First-principles data

Q: What does DFT-LDA give for a 2D form of NbS₂?
A: The WF is 5.51 eV.